Computed values

Compound; Symmetry; Theory; Remark; Energy of mixing from Bi2S2BrI and Bi2S2BrCl in the Pmm2 structure [meV/atom]
orthorhombic Bi4S4Br2ICl; Fmm2; r2SCAN+D4+SOC; doubtful: the cell and its end members may not have kept one structure; 4.998